First-principles data

AlScTa2O8 (P2), +2% uniaxial strain along [001] by DFT (PBEsol) -> average electron effective mass 1.65 m₀
PtNi4 (R-3m), +2% biaxial strain in the (0001) plane by PW91 -> near-Fermi-level density of states (DOS, window half-width ≈ 0.2 eV) 1.676 states/eV per atom, degree of spin polarisation around E_F -77.53 %, largest single-site spin moment (m_max) 0.747 μB
TiPTe3 (R-3) by HSE06 hybrid DFT -> computed band gap 0.0 eV
Ti2Ta2NbNi5 (P4/mmm), constrained to the Ti2Ta2NbRu5 lattice by DFT (PBEsol) -> near-Fermi-level density of states (DOS, window half-width ≈ 0.2 eV) 1.470 states/eV per atom
titanium dioxide (TiO2) (Pnma), +2.25% shear, axes [100] and [010] by r2SCAN meta-GGA (remark: without LO-TO splitting) -> highest-frequency Γ mode without LO–TO splitting 1017 1/cm [measured: unstrained TiO2 (rutile, P42/mnm): highest zone-centre phonon 826 cm⁻¹ (B2g, highest Raman-active mode)]
MnPdCo2 (P4mm), -0.75% strain applied along the [001] axis by DFT (PBE) -> near-Fermi-level density of states (DOS, window half-width ≈ 0.2 eV) 1.229 states/eV per atom, degree of spin polarisation around E_F -29.99 %, largest single-site spin moment (m_max) 3.416 μB, strain energy per atom 0.124 meV/atom, uniaxial stress (tension positive) -0.455 GPa
diplatinum silicide (Pt2Si) (I4/mmm) by DFT (PBE) -> lowest q = 0 optical phonon frequency ν_opt (minus sign if imaginary) 132.8 1/cm
Cd2SbVAs4 (Pmm2) by r2SCAN meta-GGA -> V/N 27 Å^3/atom